{"compound": "trigonal ordered Sr0.5Ca0.5AuGa(11-20) slab", "space_group": "#164", "system": "4.6-Å-thick slab", "method": "r2SCAN+SOC", "remark": "doubtful", "density of states within about 0.2 eV of the Fermi energy [states/eV per atom]": 0.556}
{"compound": "hexagonal BeHfSi(11-20) slab", "space_group": "#194", "system": "7.4-Å-thick slab", "method": "LAK", "remark": "doubtful: it includes the strain energy of another functional's geometry", "surface energy γ [J/m²]": 2.36}